With r2SCAN+U, we obtain for orthorhombic VO2 (vanadium oxide) in Pnma, #62 a V–O nearest-neighbor distance of 1.67 angstrom.
Calculations on rhombohedral Bi2NiGaO6 (bismuth nickel gallium oxide) in R3, #146 with r2SCAN yield a Ga–O nearest-neighbor distance of 1.93 angstrom, a Ni–O nearest-neighbor distance of 2.01 angstrom and a Bi–O nearest-neighbor distance of 2.27 angstrom.
Calculations on NbNiP2 in Pnma with r2SCAN yield a Ni–P nearest-neighbor distance of 2.26 angstrom and a Nb–P nearest-neighbor distance of 2.52 angstrom.
With r2SCAN, we obtain for lapieite (CuNiSbS3) a Ni–S nearest-neighbor distance of 2.21 angstrom, a Cu–S nearest-neighbor distance of 2.26 angstrom and a Sb–S nearest-neighbor distance of 2.51 angstrom.